DFT results

Compound & Symmetry & Case & Theory & E_strain [meV per atom] & Tension-positive uniaxial stress [GPa] \\
\hline
Ge3Si5 & Pm, no. 6 & -1.6% uniaxial strain parallel to [100] & DFT (PBE) & 2.530 & -2.358 \\
BaNi2GeAs & C2/m, no. 12 & -2% uniaxial strain parallel to [010] & SevenNet-0 (machine-learned potential) & 1.600 & -1.199 \\